Task: estimate the optB86b-vdW result for Nb3Mo3AlSn (R3, no. 146).
Answer: E_f -0.17 eV per atom

Task: estimate the PET-OMat-S (machine-learned potential) result for LaS2 (Immm).
Answer: E_f -1.85 eV per atom
Experiment gives LaS2 (phase not stated) a formation enthalpy of -656 kJ/mol (298 K).

Q: What does DFT (PBEsol) give for MgNi4Sb (F-43m, no. 216)?
A: The E_f is -0.14 eV per atom.

Task: estimate the r2SCAN meta-GGA result for Ba2GaTaO6 (Fm-3m).
Answer: E_f -3.05 eV per atom

Task: estimate the LAK result for ordered Sn0.25Si0.75 (Pmn21, no. 31) (remark: doubtful: it includes the strain energy of another functional's geometry).
Answer: E_f 0.15 eV per atom

Q: What does PBEsol+D3(BJ) give for BaMg2SbBi (P3m1, no. 156)?
A: The E_f is -0.71 eV per atom.

Task: estimate the MS1 result for CaCd2Al2Se6 (P1, no. 1) (remark: doubtful: it includes the strain energy of another functional's geometry).
Answer: E_f -0.96 eV per atom

Q: What does PET-OMat-S (machine-learned potential) give for InGa4AlNP5 (Cm, no. 8)?
A: The E_f is -0.37 eV per atom.

Q: What does r2SCAN meta-GGA give for Cd2BaP2 (I4/mmm, no. 139)?
A: The E_f is -0.66 eV per atom.

Q: What does DFT-LDA give for ZnCdAl2Br8 (P1, no. 1)?
A: The E_f is -1.37 eV per atom.

Task: estimate the r2SCAN-L result for CoSnSi (P21/m) (remark: doubtful: it includes the strain energy of another functional's geometry).
Answer: E_f -0.05 eV per atom

Q: What does r2SCAN+SOC give for SrMgIn2Al (I-4m2)?
A: The E_f is -0.38 eV per atom.

Task: estimate the PET-OMAD-S (machine-learned potential) result for Pt5Al (Cmmm, no. 65).
Answer: E_f -0.47 eV per atom

Task: estimate the DFT (PBEsol) result for NaCuHgGeSSe3 (P1, no. 1).
Answer: E_f -0.40 eV per atom

Task: estimate the LAK result for Rh6Al2B (Fm-3m, no. 225) (remark: doubtful: it includes the strain energy of another functional's geometry).
Answer: E_f -0.51 eV per atom

Q: What does MACE-MPA-0 (machine-learned potential) give for Lu3O4Br (P4/mmm)?
A: The E_f is -3.44 eV per atom.